Simulation summary

Q: What does r2SCAN+rVV10 give for the reaction O-H* + HfCp(OMe)3 → O-Hf(OMe)3* + CpH (HfCp(OMe)3 = (cyclopentadienyl)trimethoxohafnium) at a full inhibitor layer of butanethiol (bound by BuSH + OH* → C4H9S* + H2O; 3.3 per nm²), less one molecule per cell, on amorphous HfO2 surface bearing 6.7 OH groups per nm² (surface cell area 1.19 nm²) (remark: one patch of a glass that a learned potential made)?
A: The Bader charge on the reacting O atom in the transition state is -1.30 e, the Bader charge on the reacting H atom in the transition state is 0.43 e, the Bader charge on the reacting Hf atom in the transition state is 2.62 e and the Bader charge on the reacting C atom in the transition state is -0.19 e.